HSE06 hybrid DFT predicts that CaFe2O4 (Cmcm, no. 63) has a theoretical least direct gap of 3.31 eV. When CaFe2O4 (Pnma) is measured, the band gap is 1.9 eV (p-type).
HSE06 hybrid DFT predicts that Cu3ZnV4O14 (P1, no. 1) has a free path beyond which half of the heat is carried at 300 K by the Boltzmann equation in HSE06 of 11.6 nm and a share of the heat-carrying phonons' scattering that is by four-phonon collisions at 300 K by the Boltzmann equation in HSE06 of 29.0 %.
r²SCAN+DMFT at 600 K with a fixed double counting gives Fe5CoGe6 (P2/m, no. 10) a resistivity's change with a tenth of the assumed scattering rate of 22 % and a paramagnet's electronic thermal conductivity at 600 K by DMFT of 15.3 W/(m K).
r2SCAN meta-GGA gives CsGaS2-mC16 (C2/c) an energy of formation of -1.25 eV/atom.
HSE06 hybrid DFT predicts that defect chalcopyrite CdAl2Se4 has a complexity factor of the electrons in HSE06 of 1, an electron mass in HSE06, in the lightest direction of 0.19 mₑ, an electron mass in HSE06, in the heaviest direction of 0.32 mₑ, a least vertical distance from the electrons' band to the next, near its edge, in HSE06 of 0.77 eV, an assured complexity factor of the electrons in HSE06 of 1 and an assured density-of-states mass of the electrons in HSE06 of 0.22 mₑ.
Boltzmann equation in r²SCAN+rVV10 gives CdI2-type HfSe2 a share of the lattice thermal conductivity that is tunnelling between modes at 300 K by the Boltzmann equation in r2SCAN of 0.84 %, a ratio of the lattice thermal conductivity in r2SCAN with dispersion forces at 300 K in the best direction to that in the worst of 5.15, a lattice thermal conductivity in its worst direction at 300 K by the Boltzmann equation in r2SCAN of 2.21 W/(m K), a mean width of the phonons, as a share of their frequency, in r2SCAN with dispersion forces at 300 K of 2.8 % and a mean lattice thermal conductivity at 300 K by the Boltzmann equation in r2SCAN of 8.35 W/(m K).
r²SCAN+DMFT at 600 K with a fixed double counting, paramagnetic, with an assumed rate for phonons predicts that Gd2Fe17C3 (R-3m, no. 166) has a resistivity at 600 K by DMFT of 105 μΩ cm and a paramagnet's Seebeck coefficient at 600 K by DMFT of -1 μV/K.
r2SCAN meta-GGA gives BiCdO3 (R3, no. 146) an energy of formation of -1.15 eV/atom.